Simulation summary

- CrH₆Mg (space group R3̄): DFT (LDA) DOS within ~0.2 eV of EF 0.131 states/eV per atom, spin polarization around the Fermi energy -24.00 %, largest on-site spin moment 2.038 μB
- La2BCl (space group R-3m): DFT-PBEsol DOS within ~0.2 eV of EF 0.898 states/eV per atom, ⟨vF⟩ 1.875 10⁵ m/s, Voigt–Reuss–Hill shear modulus 29.70 GPa, polycrystalline Young's modulus (Hill) 75.75 GPa, elastic stiffness coefficient c11 108.4 GPa, elastic stiffness coefficient c12 40.67 GPa
- L12 Fe₃Pt, (111) in-plane biaxial strain of -1.5%: DFT (LDA) DOS within ~0.2 eV of EF 1.433 states/eV per atom, ⟨vF⟩ 3.787 10⁵ m/s, largest on-site spin moment 0.000 μB, spin polarization around the Fermi energy -32.84 % [experimental value: unstrained Fe3Pt (ordered fcc, Pm-3m): ordered moment 2.7 μB (for Fe)]
- BaLaTe₂ (space group R3̄m), (0001) in-plane biaxial strain of -1%: r2SCAN+D3(BJ) DOS within ~0.2 eV of EF 0.492 states/eV per atom, ⟨vF⟩ 5.379 10⁵ m/s, strain energy Es 1.336 meV atom⁻¹, average in-plane stress (tensile positive) -0.573 GPa
- MgPd₃Sc₂ (space group P4/mmm), under 2.5 GPa: MS-PBEl (remark: doubtful) DOS within ~0.2 eV of EF 0.461 states/eV per atom
- HfTa3Rh4 (space group Cm), -0.8% biaxial strain in the (001) plane: DFT-HSE06 DOS within ~0.2 eV of EF 0.513 states/eV per atom
- Ti2NbN3 (space group I4/mmm): DFT-r2SCAN DOS within ~0.2 eV of EF 0.426 states/eV per atom, Voigt–Reuss–Hill shear modulus 180.3 GPa, polycrystalline Young's modulus (Hill) 451.6 GPa, elastic stiffness coefficient c11 535.6 GPa, elastic stiffness coefficient c12 235.4 GPa, elastic stiffness coefficient c13 138.8 GPa
- Co₃Mn₄Pt (space group Im3̄m): r2SCAN+rVV10 DOS within ~0.2 eV of EF 0.661 states/eV per atom, spin polarization around the Fermi energy 77.58 %, largest on-site spin moment 3.334 μB
- WP2 (space group Cmc21), -1% biaxial strain in the (001) plane: DFT-r2SCAN DOS within ~0.2 eV of EF 0.156 states/eV per atom, strain energy Es 3.919 meV atom⁻¹, average in-plane stress (tensile positive) -4.346 GPa
- Bi₂Ga₂In₃ (space group C2/m): DFT (LDA) DOS within ~0.2 eV of EF 0.426 states/eV per atom
- Al₂Hf₆Pt (space group P6̄2m), (112̄0) in-plane biaxial strain of -3%: DFT-HSE06 DOS within ~0.2 eV of EF 0.546 states/eV per atom, strain energy Es 27.55 meV atom⁻¹, average in-plane stress (tensile positive) -7.588 GPa
- InGa3N2As2 (space group R3m): HISS DOS within ~0.2 eV of EF 0.059 states/eV per atom